Relaxed structures from a DFT study of the reaction Si-H* + AlCl3 → Si-Cl* + AlHCl2 (ligand's swap with surface hydrogen) on Si(100)-(2×1), with one H on each dimer atom

They can include metastable forms, forms that only their symmetry keeps from distorting, and reference structures, such as a clean host or a free molecule. Many lattices were held, and may come from another functional. Learned potentials proposed many of the starting structures, and made any amorphous part.

A slab (1 Al, 3 Cl, 24 H and 56 Si atoms), relaxed in r2SCAN+rVV10 with the first 32 atoms held:
84
Lattice="10.8715 0 0 0 10.8715 0 0 0 27.5" pbc="T T F"
H 0.806 0.806 6.005
H 6.239 0.804 6
H 1.912 1.912 6.005
H 7.35 1.914 6
H 3.524 3.524 6.005
H 8.957 3.522 6
H 4.63 4.63 6.005
H 10.068 4.632 6
H 0.804 6.239 6
H 6.242 6.242 6.005
H 7.348 7.348 6.005
H 1.914 7.35 6
H 3.522 8.957 6
H 8.959 8.959 6.005
H 4.632 10.068 6
H 10.066 10.066 6.005
Si 0 0 6.928
Si 5.436 0 6.928
Si 2.718 2.718 6.928
Si 8.154 2.718 6.928
Si 0 5.436 6.928
Si 5.436 5.436 6.928
Si 2.718 8.154 6.928
Si 8.154 8.154 6.928
Si 4.077 1.359 8.287
Si 9.513 1.359 8.287
Si 1.359 4.077 8.287
Si 6.795 4.077 8.287
Si 4.077 6.795 8.287
Si 9.513 6.795 8.287
Si 1.359 9.513 8.287
Si 6.795 9.513 8.287
Si 8.13 0.024 9.643
Si 5.46 2.694 9.642
Si 10.847 2.739 9.641
Si 8.176 5.413 9.64
Si 2.696 5.457 9.642
Si 0.023 8.131 9.644
Si 5.414 8.178 9.641
Si 2.741 10.849 9.639
Si 1.361 1.36 10.913
Si 4.079 4.074 10.916
Si 6.794 6.794 10.913
Si 9.511 9.514 10.918
Si 6.796 1.359 11.085
Si 9.506 4.072 11.078
Si 1.36 6.794 11.08
Si 4.081 9.519 11.078
Si 0.004 0.001 12.231
Si 2.722 2.713 12.23
Si 5.441 5.432 12.229
Si 8.152 8.152 12.232
Si 5.43 0.012 12.489
Si 8.143 2.724 12.49
Si 10.868 5.426 12.471
Si 2.728 8.157 12.471
Si 9.609 1.315 13.725
Si 4 1.445 13.74
Si 1.433 3.999 13.709
Si 6.709 4.153 13.74
Si 4.156 6.721 13.708
Si 9.434 6.852 13.71
Si 6.839 9.42 13.727
Si 1.302 9.592 13.711
Si 8.716 10.311 14.812
Si 2.217 0.502 14.949
Si 3.205 4.95 14.924
Si 7.651 5.938 14.948
Si 10.407 8.618 14.917
Si 0.531 2.214 14.954
Si 4.9 3.254 14.952
Si 5.939 7.624 14.954
H 2.568 0.116 16.344
H 0.173 2.596 16.347
H 2.821 5.335 16.313
H 8.037 5.586 16.342
H 5.555 7.982 16.346
H 10.725 8.297 16.338
H 8.457 10.578 16.306
H 5.224 2.927 16.362
Cl 5.591 0.059 17.125
Cl 8.103 2.592 17.094
Al 7.564 0.62 17.572
Cl 8.529 10.565 19.17

A slab (1 Al, 3 Cl, 24 H and 56 Si atoms), relaxed in r2SCAN+rVV10 with the first 32 atoms held:
84
Lattice="10.8715 0 0 0 10.8715 0 0 0 27.5" pbc="T T F"
H 0.806 0.806 6.005
H 6.239 0.804 6
H 1.912 1.912 6.005
H 7.35 1.914 6
H 3.524 3.524 6.005
H 8.957 3.522 6
H 4.63 4.63 6.005
H 10.068 4.632 6
H 0.804 6.239 6
H 6.242 6.242 6.005
H 7.348 7.348 6.005
H 1.914 7.35 6
H 3.522 8.957 6
H 8.959 8.959 6.005
H 4.632 10.068 6
H 10.066 10.066 6.005
Si 0 0 6.928
Si 5.436 0 6.928
Si 2.718 2.718 6.928
Si 8.154 2.718 6.928
Si 0 5.436 6.928
Si 5.436 5.436 6.928
Si 2.718 8.154 6.928
Si 8.154 8.154 6.928
Si 4.077 1.359 8.287
Si 9.513 1.359 8.287
Si 1.359 4.077 8.287
Si 6.795 4.077 8.287
Si 4.077 6.795 8.287
Si 9.513 6.795 8.287
Si 1.359 9.513 8.287
Si 6.795 9.513 8.287
Si 8.127 0.026 9.644
Si 5.458 2.696 9.645
Si 10.846 2.738 9.639
Si 8.175 5.412 9.64
Si 2.697 5.456 9.642
Si 0.024 8.13 9.641
Si 5.416 8.18 9.639
Si 2.742 10.85 9.64
Si 1.36 1.362 10.912
Si 4.077 4.076 10.922
Si 6.792 6.795 10.912
Si 9.511 9.514 10.911
Si 6.793 1.361 11.089
Si 9.502 4.063 11.075
Si 1.361 6.792 11.077
Si 4.09 9.523 11.075
Si 2.715 2.715 12.235
Si 5.44 5.439 12.233
Si 8.156 8.151 12.225
Si 0.004 10.868 12.225
Si 5.434 0.014 12.498
Si 8.14 2.719 12.498
Si 10.865 5.417 12.458
Si 2.738 8.159 12.458
Si 9.603 1.296 13.725
Si 3.99 1.441 13.744
Si 1.419 3.998 13.711
Si 6.712 4.164 13.742
Si 4.157 6.734 13.71
Si 9.434 6.838 13.692
Si 6.857 9.423 13.728
Si 1.315 9.59 13.691
Si 8.751 10.276 14.83
Si 4.88 3.273 14.922
Si 3.186 4.969 14.917
Si 10.44 8.585 14.883
Si 2.203 0.498 14.954
Si 0.514 2.21 14.957
Si 7.655 5.948 14.954
Si 5.943 7.638 14.958
H 6.813 1.366 15.27
H 2.551 0.097 16.344
H 0.122 2.588 16.345
H 2.811 5.345 16.311
H 8.055 5.598 16.344
H 5.564 8.027 16.346
H 10.783 8.243 16.293
H 5.171 2.989 16.363
Al 6.793 1.371 16.859
Cl 8.475 10.564 16.977
Cl 5.193 0.386 17.814
Cl 7.756 2.965 17.845

A slab (1 Al, 3 Cl, 24 H and 56 Si atoms), relaxed in r2SCAN+rVV10 with the first 32 atoms held:
84
Lattice="10.8715 0 0 0 10.8715 0 0 0 27.5" pbc="T T F"
H 0.806 0.806 6.005
H 6.239 0.804 6
H 1.912 1.912 6.005
H 7.35 1.914 6
H 3.524 3.524 6.005
H 8.957 3.522 6
H 4.63 4.63 6.005
H 10.068 4.632 6
H 0.804 6.239 6
H 6.242 6.242 6.005
H 7.348 7.348 6.005
H 1.914 7.35 6
H 3.522 8.957 6
H 8.959 8.959 6.005
H 4.632 10.068 6
H 10.066 10.066 6.005
Si 0 0 6.928
Si 5.436 0 6.928
Si 2.718 2.718 6.928
Si 8.154 2.718 6.928
Si 0 5.436 6.928
Si 5.436 5.436 6.928
Si 2.718 8.154 6.928
Si 8.154 8.154 6.928
Si 4.077 1.359 8.287
Si 9.513 1.359 8.287
Si 1.359 4.077 8.287
Si 6.795 4.077 8.287
Si 4.077 6.795 8.287
Si 9.513 6.795 8.287
Si 1.359 9.513 8.287
Si 6.795 9.513 8.287
Si 8.13 0.024 9.642
Si 5.46 2.693 9.642
Si 10.846 2.74 9.641
Si 8.176 5.413 9.64
Si 2.697 5.457 9.641
Si 0.023 8.131 9.643
Si 5.414 8.179 9.64
Si 2.741 10.85 9.64
Si 1.359 1.361 10.913
Si 4.079 4.074 10.915
Si 6.792 6.793 10.912
Si 9.51 9.514 10.915
Si 6.796 1.358 11.085
Si 9.504 4.07 11.078
Si 1.36 6.793 11.078
Si 4.081 9.519 11.077
Si 0 0.001 12.229
Si 2.722 2.712 12.229
Si 5.442 5.429 12.228
Si 8.151 8.152 12.228
Si 5.43 0.011 12.489
Si 8.141 2.722 12.491
Si 10.868 5.425 12.467
Si 2.728 8.155 12.467
Si 9.606 1.312 13.727
Si 4 1.444 13.738
Si 1.43 3.998 13.706
Si 6.707 4.151 13.741
Si 4.156 6.721 13.705
Si 9.431 6.849 13.704
Si 6.839 9.417 13.726
Si 1.302 9.592 13.705
Si 8.716 10.305 14.814
Si 2.216 0.501 14.945
Si 3.202 4.951 14.918
Si 7.651 5.936 14.945
Si 10.409 8.614 14.907
Si 0.53 2.212 14.953
Si 4.896 3.255 14.951
Si 5.939 7.622 14.953
H 2.571 0.11 16.336
H 0.172 2.593 16.346
H 2.82 5.335 16.309
H 8.041 5.581 16.338
H 5.555 7.98 16.345
H 10.729 8.294 16.328
H 8.458 10.565 16.313
H 5.214 2.934 16.363
Cl 5.563 0.064 17.048
Cl 8.076 2.594 17.022
Al 7.524 0.633 17.533
Cl 8.423 10.629 19.194

A slab (1 Al, 3 Cl, 24 H and 56 Si atoms), relaxed in r2SCAN+rVV10 with the first 32 atoms held:
84
Lattice="10.8715 0 0 0 10.8715 0 0 0 27.5" pbc="T T F"
H 0.806 0.806 6.006
H 6.239 0.804 6
H 1.912 1.912 6.006
H 7.35 1.914 6
H 3.524 3.524 6.006
H 8.957 3.522 6
H 4.63 4.63 6.006
H 10.068 4.632 6
H 0.804 6.239 6
H 6.242 6.242 6.006
H 7.348 7.348 6.006
H 1.914 7.35 6
H 3.522 8.957 6
H 8.959 8.959 6.006
H 4.632 10.068 6
H 10.066 10.066 6.006
Si 0 0 6.928
Si 5.436 0 6.928
Si 2.718 2.718 6.928
Si 8.154 2.718 6.928
Si 0 5.436 6.928
Si 5.436 5.436 6.928
Si 2.718 8.154 6.928
Si 8.154 8.154 6.928
Si 4.077 1.359 8.287
Si 9.513 1.359 8.287
Si 1.359 4.077 8.287
Si 6.795 4.077 8.287
Si 4.077 6.795 8.287
Si 9.513 6.795 8.287
Si 1.359 9.513 8.287
Si 6.795 9.513 8.287
Si 8.13 0.024 9.643
Si 5.461 2.693 9.643
Si 10.847 2.74 9.641
Si 8.177 5.413 9.641
Si 2.698 5.456 9.642
Si 0.023 8.131 9.643
Si 5.414 8.179 9.641
Si 2.741 10.85 9.641
Si 1.36 1.362 10.914
Si 4.079 4.073 10.916
Si 6.792 6.793 10.913
Si 9.511 9.514 10.916
Si 6.797 1.359 11.087
Si 9.505 4.071 11.079
Si 1.361 6.793 11.078
Si 4.082 9.52 11.078
Si 0.002 0.001 12.229
Si 2.723 2.712 12.231
Si 5.442 5.43 12.23
Si 8.152 8.151 12.229
Si 5.431 0.012 12.491
Si 8.143 2.723 12.494
Si 10.869 5.425 12.468
Si 2.728 8.155 12.468
Si 9.608 1.312 13.728
Si 4.001 1.444 13.742
Si 1.431 3.998 13.707
Si 6.708 4.152 13.743
Si 4.156 6.721 13.706
Si 9.432 6.849 13.707
Si 6.84 9.417 13.727
Si 1.303 9.592 13.706
Si 8.717 10.306 14.814
Si 2.216 0.501 14.948
Si 3.203 4.95 14.92
Si 7.651 5.937 14.948
Si 10.409 8.615 14.909
Si 0.532 2.213 14.954
Si 4.898 3.255 14.953
Si 5.939 7.622 14.954
H 2.563 0.109 16.342
H 0.175 2.595 16.346
H 2.819 5.336 16.309
H 8.041 5.59 16.343
H 5.554 7.98 16.346
H 10.73 8.295 16.33
H 8.455 10.566 16.311
H 5.218 2.933 16.366
Cl 5.567 0.066 17.076
Cl 8.088 2.59 17.05
Al 7.536 0.625 17.545
Cl 8.447 10.607 19.195
